Calculated properties

crystal	symmetry	system	method	remark	heat of formation [eV atom⁻¹]	expt.
orthorhombic ZnCu2SiS2Se2	Fmm2	-	HSE	-	-0.6	-
triclinic ordered MgS0.5Te0.5	P1	-	HSE	-	-1.2	-
CsAu2PO4	I-42m	-	GGA-PBEsol	-	-1.1	-
orthorhombic CuAsSe	Pbcn	-	rev-vdW-DF2	doubtful: it includes the strain energy of another functional's geometry	-0.1	-
trigonal Zr2HfS2Se4	P3m1	-	LDA	doubtful: it includes the strain energy of another functional's geometry	-1.5	-
MgLa2CoCd	P4/mmm	-	AM05	-	-0.1	-
trigonal Mo3NbSe7Te	P3m1	-	HSE06+D3(BJ)	doubtful: it includes the strain energy of another functional's geometry	-0.7	-
rhombohedral Bi2S2Se	R3m	-	PET-OMAD-S+D3(BJ) (machine-learned potential)	-	-0.5	-
Co4Fe3Pd	P-6m2	-	MACE-MPA-0 (machine-learned potential)	-	0.1	-
orthorhombic Pd2Mo2GeSi	Pmc21	-	GGA-PBEsol	-	-0.3	-
orthorhombic Hg2ZnTe3 (mercury zinc telluride)	Immm	-	GGA-PBEsol	-	-0.1	-
cubic NaUO3 (sodium uranium oxide)	Pm-3m	-	TM	-	-2.8	NaUO3 (Pnma): formation enthalpy -1497.6 kJ/mol, or -3.1043 eV/atom (298.15 K, solution calorimetry)
orthorhombic Zn4MgSe4Te	Imm2	-	BLYP	doubtful: it includes the strain energy of another functional's geometry	-0.8	-
monoclinic BiInSb2S3Te3	Pm	-	LDA	doubtful: it includes the strain energy of another functional's geometry	-0.3	-
tetragonal La2HfO2 (lanthanum hafnium oxide)	I4/mmm	-	HSE	-	-1.8	-
monoclinic IrSbSe	P21/c	-	SCAN	doubtful: it includes the strain energy of another functional's geometry	-0.5	-
tetragonal Ti2SiGeO8	I-4m2	-	SCAN+rVV10	-	-2.9	-
tetragonal Ca5Bi2O2 (calcium bismuth oxide)	P4/mmm	-	MS-B86bl	-	-1.7	-
cubic MnFe7 intermetallic	Im-3m	-	GGA-PBEsol	-	0.0	-
orthorhombic Pt2Ni3AgAl6 intermetallic	Amm2	-	GGA-PBEsol	-	-0.6	-
TaW2Re4	I4mm	-	PET-MAD-S 1.6 (machine-learned potential)	-	0.0	-
MgGeO3	R3	R3 order with 62% unlike pairs	SevenNet-0 (machine-learned potential)	-	-2.1	MgGeO3 (phase not stated): formation enthalpy -1208.3 kJ/mol (298 K)
tetragonal AlAuSiSe4	I-4	-	RPA@r2SCAN	-	-0.6	-
rhombohedral Sc3GaAl3N7 (scandium gallium aluminum nitride)	R3m	-	rSCAN	doubtful: it includes the strain energy of another functional's geometry	-1.6	-